Computed values

crystal	functional	remark	d_min(Ir_ads-Ir_surf) [Å]	shortest adsorbate-to-substrate H–Ir bond distance [Å]	intramolecular Ir–P bond length of the adsorbed species [Å]	maximum F–P bond distance in the adsorbate [Å]	intramolecular Ir–H bond length of the adsorbed species [Å]
IrH(PF3)2 adsorbed on the Ir(111) surface	rev-vdW-DF2	some starts fell apart, so it may be short-lived	2.60	1.89	2.19	1.58	1.70